Formula, Symmetry, Theory, Remark, Formation energy per atom [eV per atom]
tungsten chromium platinum nitride (WCr2PtN), P4/mmm, MACE-MPA-0 (machine-learned potential), -, -0.35
1:2 ordered perovskite Ba3NiNb2O9, -, r2SCAN, -, -3.02
InAlSe3, Cmc21, r²SCAN+rVV10, doubtful: it includes the strain energy of another functional's geometry, -0.84
VMoSe3Te, Cm, SevenNet-l3i5 (machine-learned potential), doubtful: it includes the strain energy of another functional's geometry, -0.54